formula; functional; remark; DH_298 (bond dissociation enthalpy) [kJ/mol]; Gibbs free energy of reaction at 298 K and 1 bar [kJ/mol]; Gibbs free energy of reaction at 500 K and 1 bar [kJ/mol]; Gibbs free energy of reaction at 700 K and 1 bar [kJ/mol]
gas-phase reaction ScCp2(CF3) → ScCp2 + CF3; ωB97M-V//PBE0-D3(BJ); not checked against measurements; 330.0; 274; 237; 202